Calculated properties

formula; symmetry; case; method; remark; result
an isolated pair of neutral Sc and Ti atoms; -; lowest electronic state found, head-on collision, by centre-of-mass energy; scalar-relativistic LDA; not checked against measurements; "distance of closest approach (at 1000 eV) 0.4842 Å; distance of closest approach (at 3000 eV) 0.3241 Å"
H atom loss from gaseous CF₃CHF to form CF₃CF; -; parent molecule: 1,2,2,2-tetrafluoroethyl radical; B2GP-PLYP-D3(BJ)//ωB97X-D3(BJ); not checked against measurements; bond dissociation energy at 0 K 4.18 eV
reaction 2 Ni(tmeda)Cl2(g) + 4 SiHCl3(g) → Ni2Si(s) + 2 tmeda(g) + 3 SiCl4(g) + 4 HCl(g); -; tmeda: tetramethylethylenediamine; CCSD(T) with measured sublimation enthalpies and rev-vdW-DF2's formation energy of the solid; -; reaction enthalpy at 298 K 1.21 eV
BN; F4̄3m, cubic; O_N center, 1E20 defects/cc, defect charge +1, free-carrier scattering off; PBEsol (partly with r2SCAN force constants) + T-matrix and Boltzmann transport; "the same calculation in r2SCAN missed its lab check on dopants that give free carriers; the defect's scattering is probably a little low"; "mean phonon-defect scattering rate from the force-constant change alone (3 THz) 0.014 ns⁻¹; mean phonon-defect scattering rate from the force-constant change alone (4 THz) 0.046 ns⁻¹; mean phonon-defect scattering rate from the force-constant change alone (6 THz) 0.26 ns⁻¹; mean phonon-defect scattering rate from the force-constant change alone (8 THz) 0.93 ns⁻¹; mean phonon-defect scattering rate from the force-constant change alone (12 THz) 6.9 ns⁻¹; mean phonon-defect scattering rate from the force-constant change alone (16 THz) 36 ns⁻¹"
Si₀.₅Ge₀.₅(100)(2×1) with one H per dimer atom, after H-to-F exchange of 0.8 H/nm²; -; reaction H(surface) + HF(g) → F(surface) + H2(g), 1.23 nm² surface cell; RPA@PBEsol//r2SCAN+rVV10; "r2SCAN+rVV10 missed its lab check on metals; one random arrangement of the alloy"; mean reaction energy (from zero up to this coverage) -0.97 eV
gaseous HNO; -; name: nitroxyl; ωB97M-V//ωB97X-D3(BJ); -; ground-state spin multiplicity 1
amorphous InGaZnO₄ with a low mass density of 5.24 g cm⁻³; -; "Zn atom (neighbours O at 1.86 and 1.97 Å; H at 1.57 Å; nearest metal Ga at 2.99 Å; 1.57 Å from the defect) at an O vacancy holding one H (charge -1; as H on metal; the missing O was bonded to 1 In and 2 Zn; nearest metals In at 1.7 Å, Zn at 1.8 Å, Zn at 1.9 Å, Zn at 2.5 Å and Zn at 3.2 Å)"; HSE06 on r2SCAN geometries; "such values missed their lab check; a learned potential made the glass; metals trap two of the electrons, and in HSE06 such forms are almost never as stable as charge +1"; "quadrupole coupling C_Q of ⁶⁷Zn 52.8 MHz; field-gradient asymmetry η 0.57"
gas-phase reaction Ir(iPr-amd)(chd) + H2 → IrH(chd) + HiPr-amd; -; chd: 1,3-cyclohexadiene, iPr-amd: N,N'-diisopropylacetamidinato; ωB97M(2)//PBE0-D3(BJ); not checked against measurements; reaction enthalpy at 298 K 173.9 kJ/mol
gaseous Mo(iPr)F5⁻; -; doublet, anion of: pentafluoro(isopropyl)molybdenum; ωB97X-D3(BJ); -; "Hirshfeld charge on the Mo atom 0.84 e; Hirshfeld charge on the isopropyl ligand -0.32 e; least positive Hirshfeld charge on one F atom -0.35 e; most positive Hirshfeld charge on one F atom -0.27 e; Hirshfeld spin population on the Mo atom 0.83; Hirshfeld spin population on the isopropyl ligand 0.01"
non-crystalline In–Ga–Zn oxide with [In]:[Ga]:[Zn] = 2:1:1; -; O atom (bonded to 1 In, 1 Ga and 1 Zn at 1.86 to 2.18 Å), quenched structure 1, no defects; r2SCAN with semicore states; "such values missed their lab check; a learned potential made the glass"; quadrupole coupling C_Q of ¹⁷O 4.65 MHz
surface reaction CCHC(C)O_ads → CCHCO_ads + C_ads over Ru(101̄5); -; -; harmonic transition-state theory on optB88-vdW//rev-vdW-DF2; the same calculation in rev-vdW-DF2 missed its lab check on barriers; "log10 of the forward rate constant in s⁻¹ (200 °C) 0.0; log10 of the forward rate constant in s⁻¹ (300 °C) 2.3; log10 of the forward rate constant in s⁻¹ (400 °C) 3.9; log10 of the backward rate constant in s⁻¹ (300 °C, per site at unit coverages) 3.3"
vacuum-separated Hf₀.₅Zr₀.₅O₂ (1̄01) slab containing 8 cation layers and constructed from the monoclinic structure (space group P21/c); -; layered Hf/Zr ordering, 3 adsorbed H₂O per face, 35 Å² surface cell; r2SCAN+rVV10; not checked against measurements; "effective coordination number in cation layer 1 (counted from the surface, mean of both faces) 6.6; effective coordination number in cation layer 2 (counted from the surface, mean of both faces) 6.5; effective coordination number in cation layer 3 (counted from the surface, mean of both faces) 6.7; effective coordination number in cation layer 4 (counted from the surface, mean of both faces) 6.7"
clean Si(001)-2×1; -; reaction SiH3CH3(g) → SiH2CH3* + H* (dissociative adsorption) at neighbouring atoms of two dimers in one row (bare Si and bare Si), 2.36 nm² cell; r2SCAN+rVV10; -; "Si-Si distance at the transition state (a bond that the reaction forms) 2.91 Å; H-Si distance at the transition state (a bond that the reaction forms) 1.71 Å; Si-H distance at the transition state (a bond that the reaction breaks) 1.71 Å; lower bound on the transition state's imaginary frequency 168 cm-1"
rutile TiO2 with 2 Zn for Ti and 2 O vacancies in 8 formula units; -; lowest arrangement found, stress-free, space group P1, the ideal rutile cell's axes a ≤ b; PBEsol on r2SCAN+rVV10 geometries; "this method missed its lab check; the rutile cell is probably only metastable"; "optical permittivity along a 5.68; optical permittivity along b 5.66; optical permittivity along c 6.16"
gaseous PBr3; -; name: phosphorus tribromide; ωB97M-V without VV10//ωB97X-D3(BJ); -; "dipole moment 0.41 D; mean static electronic polarizability 13.9 Å³"
AlN(0001) fully covered by NH₂ and NH₃ in a 3:1 ratio, one per top Al site; -; reaction Mo(PhEt)2 → Mo(PhEt)* + PhEt (Mo(PhEt)2 = bis(ethylbenzene)molybdenum), lateral cell area 1.00 nm², under 10 Pa of gas; transition-state theory on optB88-vdW//r2SCAN+rVV10; "r2SCAN+rVV10 missed its lab check on sticking probabilities; a lower path may exist; a structure isn't fully relaxed; from a constrained structure, not a true saddle; the polar slab has an unscreened field; with estimated vibrations"; "log10 of the net rate per site in s⁻¹, ignoring competing reactions (150 °C) -7.9; log10 of the net rate per site in s⁻¹, ignoring competing reactions (250 °C) -7.0; log10 of the net rate per site in s⁻¹, ignoring competing reactions (350 °C) -6.3; log10 of the net rate per site in s⁻¹, ignoring competing reactions (450 °C) -5.8"
electron-impact fragmentation of Si₂H₃ gas into the anion SiH₂⁻ and the cation SiH⁺; -; parent molecule: disilenyl radical; r2SCAN-D4//ωB97X-D3(BJ); not checked against measurements; thermochemical threshold energy at 0 K 9.62 eV
amorphous indium-gallium oxide (3:1 In:Ga); -; "O atom (bonded to 1 In and 2 Ga; 2.74 Å from the defect) at interstitial H (charge -1; as a hydroxyl; nearest metals In at 2.6 Å, Ga at 2.8 Å, Ga at 2.8 Å, In at 2.9 Å and Ga at 3.0 Å)"; r2SCAN; "such values missed their lab check; a learned potential made the glass; it may ionize in a larger cell; metals trap two of the electrons, and in HSE06 such forms are almost never as stable as charge +1"; "quadrupole coupling C_Q of ¹⁷O -3.84 MHz; field-gradient asymmetry η 0.78"
rutile MgF₂; -; P_F center; G0W0 from r2SCAN + r2SCAN relaxation energies; "the host's gap may be too narrow; not converged with the cell's size; not checked against measurements"; transition level above valence band (-1/-2) 9.86 eV
amorphous Si₃N₄ with surface densities of 4.3 NH₂ and 4.3 NH per nm²; -; methanesulfonic acid adsorbed, 1.16 nm² supercell; r2SCAN+rVV10; "one patch of a glass that a learned potential made; the slab has a lower form"; "change in the cell's dipole moment on adsorption (positive if its positive end points outward) -0.83 e Å; zero-point correction to the adsorption energy 0.00 eV; harmonic entropy of adsorption (250 °C, 1 bar) -179 J/(mol K)"
TiO₂ (rutile) (101)[010] STGB; -; -; PBEsol; "not checked against measurements; may depend on the cell's size; a lower structure may exist"; grain boundary energy 0.028 J/m²
monoclinic (P21/c) ZrO2 with Sr on 3.12% of the cation sites and Mo on 3.12% of the cation sites; -; stress-free, one quasi-random Zr30SrMoO64 cell; r2SCAN+rVV10; not checked against measurements; calculated band gap (counting any defect levels) 2.07 eV
P63mc ZnO containing 2.6×10²¹ cm⁻³ of Lu_Zn substitutional defects (6.25% of Zn sites); -; periodic neutral impurities, r2SCAN lattice of the undoped host, spin-orbit coupling neglected; LAK on r2SCAN geometries; the same calculation in HSE06 missed its lab check; "rise of the absorption edge (undoped host with as many electrons in rigid bands) 1.965 eV; optical effective mass (undoped host with as many electrons in rigid bands) 0.579 m_e; unscreened plasma energy (undoped host with as many electrons in rigid bands) 2.51 eV"
one Au atom on free-standing graphene with a six-atom hole (one ring); -; where it lands; r2SCAN+rVV10; this method missed its lab check; distance from the sheet's mid-plane 0.00 Å